Calculated properties

MACE-MPA-0 (machine-learned potential) gives ZnRuGa in Cmcm a modulus of rigidity (Hill average) of 51.73 GPa, a polycrystalline Young's modulus (Hill) of 134.2 GPa, a ν<sub>H</sub> of 0.297, a v<sub>L</sub> (polycrystal) of 4.419 km/s, a shear sound speed (polycrystalline) of 2.374 km/s and a Θ<sub>D</sub> (elastic) of 325.6 K.
MACE-MPA-0 (machine-learned potential) gives Nb<sub>2</sub>Ir<sub>3</sub>Pt<sub>3</sub> in Fmmm a modulus of rigidity (Hill average) of 149.6 GPa, a polycrystalline Young's modulus (Hill) of 388.6 GPa, a Γ-point frequency of the computational cell's topmost phonon branch of 192.7 cm⁻¹, a formation energy referenced to the Pm-3m phases of NbIr<sub>3</sub> and NbPt<sub>3</sub> of -14.43 meV atom⁻¹, a ν<sub>H</sub> of 0.298 and a v<sub>L</sub> (polycrystal) of 5.367 km/s.
LDA predicts that half-Heusler VCoSn has a modulus of rigidity (Hill average) of 63.99 GPa, a polycrystalline Young's modulus (Hill) of 171.4 GPa, a c<sub>11</sub> of 302.8 GPa, a c<sub>12</sub> of 116.1 GPa and a c<sub>44</sub> of 49.48 GPa.
PBEsol gives MnSTe in F-43m a modulus of rigidity (Hill average) of 38.70 GPa, a polycrystalline Young's modulus (Hill) of 98.49 GPa, a c<sub>11</sub> of 113.2 GPa, a c<sub>12</sub> of 51.64 GPa, a c<sub>44</sub> of 45.10 GPa and a ν<sub>H</sub> of 0.273.
PBEsol gives Ba2NiPdO6 in P3m1 a modulus of rigidity (Hill average) of 21.08 GPa, a polycrystalline Young's modulus (Hill) of 57.58 GPa, a Γ-point frequency of the computational cell's topmost phonon branch of 619.2 cm⁻¹, a formation energy referenced to the P63mc phases of BaNiO<sub>3</sub> and BaPdO<sub>3</sub> of 7.578 meV atom⁻¹ and a ν<sub>H</sub> of 0.366.
PBEsol predicts that Cs<sub>2</sub>SrMg<sub>2</sub>S<sub>4</sub> in C2/m has a modulus of rigidity (Hill average) of 16.16 GPa, a polycrystalline Young's modulus (Hill) of 40.37 GPa, a ν<sub>H</sub> of 0.249, a v<sub>L</sub> (polycrystal) of 3.772 km/s and a shear sound speed (polycrystalline) of 2.181 km/s.
PBEsol predicts that Lu<sub>5</sub>InWO<sub>12</sub> in P1 has a modulus of rigidity (Hill average) of 68.88 GPa, a polycrystalline Young's modulus (Hill) of 180.1 GPa, a ν<sub>H</sub> of 0.307, a v<sub>L</sub> (polycrystal) of 5.112 km/s and a shear sound speed (polycrystalline) of 2.698 km/s.
PET-MAD-S 1.6 (machine-learned potential) gives Mo<sub>2</sub>NbSb in P4<sub>2</sub>/mmc a modulus of rigidity (Hill average) of 105.0 GPa, a polycrystalline Young's modulus (Hill) of 266.3 GPa, a c<sub>11</sub> of 380.2 GPa, a c<sub>12</sub> of 98.08 GPa, a c<sub>13</sub> of 106.0 GPa and a c<sub>33</sub> of 340.8 GPa.
SevenNet-0 (machine-learned potential) gives Eu4SeTe3 in R-3m a modulus of rigidity (Hill average) of 19.29 GPa, a polycrystalline Young's modulus (Hill) of 48.54 GPa, a c<sub>11</sub> of 57.24 GPa, a c<sub>12</sub> of 18.92 GPa, a c<sub>13</sub> of 23.92 GPa and a c<sub>33</sub> of 52.78 GPa.
MACE-MPA-0 (machine-learned potential) gives VMo2Mn in F-43m a modulus of rigidity (Hill average) of 90.14 GPa, a polycrystalline Young's modulus (Hill) of 240.5 GPa, a c<sub>11</sub> of 395.6 GPa, a c<sub>12</sub> of 164.4 GPa, a c<sub>44</sub> of 76.26 GPa and a ν<sub>H</sub> of 0.334.
PET-MAD-S 1.6 (machine-learned potential) gives Mg<sub>3</sub>Pt<sub>3</sub>Ge in R-3m a modulus of rigidity (Hill average) of 22.63 GPa, a polycrystalline Young's modulus (Hill) of 63.51 GPa, a c<sub>11</sub> of 173.3 GPa, a c<sub>12</sub> of 102.1 GPa, a c<sub>13</sub> of 64.61 GPa and a c<sub>33</sub> of 180.2 GPa.
PBEsol predicts that strontium nitride fluoride in Fd-3m has a modulus of rigidity (Hill average) of 37.99 GPa, a polycrystalline Young's modulus (Hill) of 94.58 GPa, a c<sub>11</sub> of 107.9 GPa, a c<sub>12</sub> of 38.78 GPa, a c<sub>44</sub> of 40.47 GPa and a ν<sub>H</sub> of 0.245.
PET-MAD-S 1.6+D3(BJ) (machine-learned potential) gives RbZn2AlS4 in I-42m a modulus of rigidity (Hill average) of 15.95 GPa, a polycrystalline Young's modulus (Hill) of 43.30 GPa, a c<sub>11</sub> of 88.91 GPa, a c<sub>12</sub> of 67.05 GPa, a c<sub>13</sub> of 43.47 GPa and a c<sub>33</sub> of 42.61 GPa.
MACE-MPA-0 (machine-learned potential) gives La<sub>2</sub>Sr<sub>2</sub>S<sub>3</sub>OCl<sub>2</sub> in Pm a modulus of rigidity (Hill average) of 6.98 GPa, a polycrystalline Young's modulus (Hill) of 18.12 GPa, a ν<sub>H</sub> of 0.298, a v<sub>L</sub> (polycrystal) of 2.933 km/s, a shear sound speed (polycrystalline) of 1.572 km/s and a Θ<sub>D</sub> (elastic) of 156.3 K.
PBEsol gives SiGeO<sub>4</sub> in C222<sub>1</sub> a modulus of rigidity (Hill average) of 29.89 GPa, a polycrystalline Young's modulus (Hill) of 55.31 GPa, a Γ-point frequency of the computational cell's topmost phonon branch of 1094 cm⁻¹, a formation energy referenced to the P41212 phases of SiO<sub>2</sub> and GeO<sub>2</sub> of 13.58 meV atom⁻¹, a v<sub>L</sub> (polycrystal) of 4.237 km/s and a shear sound speed (polycrystalline) of 3.098 km/s.
PET-OMAD-S (machine-learned potential) gives Pb<sub>2</sub>GeSi in I2<sub>1</sub>2<sub>1</sub>2<sub>1</sub> a modulus of rigidity (Hill average) of 16.44 GPa, a polycrystalline Young's modulus (Hill) of 43.82 GPa, a Γ-point frequency of the computational cell's topmost phonon branch of 331.1 cm⁻¹, a ν<sub>H</sub> of 0.333, a v<sub>L</sub> (polycrystal) of 3.042 km/s and a shear sound speed (polycrystalline) of 1.524 km/s.